Simulation summary

[PBEsol] pyrochlore O7Pt2Tl2, Ge incorporated on the Tl sublattice, 1 out of 8: substitution energy = -0.58 eV
[HSE06] CaInZn in P31m, Ni incorporated on the Zn sublattice, 1 out of 9 (remark: doubtful: it includes the strain energy of another functional's geometry): substitution energy = 0.47 eV
[LDA] 2H delafossite CuO2Y, Sb incorporated on the Y sublattice, 1 out of 8 (remark: doubtful: it includes the strain energy of another functional's geometry): substitution energy = 6.72 eV
[PBEsol] RuSiTi in Pnma, Al incorporated on the Si sublattice, 1 out of 8: substitution energy = 1.39 eV
[r²SCAN+D3(BJ)-ATM] In4Ga3N7 in Cm, S substituting for N (site 6 of 7), 1 in 21: substitution energy = 0.38 eV
[optB86b-vdW] TaSi2 in P3212, Ag substituting for Ta, 1 in 9 (remark: doubtful: it includes the strain energy of another functional's geometry): substitution energy = 3.71 eV
[MACE-MPA-0+D3(BJ) (machine-learned potential)] Mg3Zn5S5Se3 in Pm, Cu substituting for Zn (site 4 of 5), 1 in 10: substitution energy = 1.46 eV
[r²SCAN+SOC] IrNb in Pmma, Hf incorporated on the Nb sublattice (site 1 of 2), 1 out of 12: substitution energy = -0.43 eV